Calculations on tetragonal Ba₂InO₃Br (space group P4/nmm) (-2% biaxial strain in the (001) plane) with GGA-PBEsol yield a volume of 19 Å³/atom.

Calculations on In3Al2P2As3 (space group Imm2) with BLYP yield a volume of 27 Å³/atom.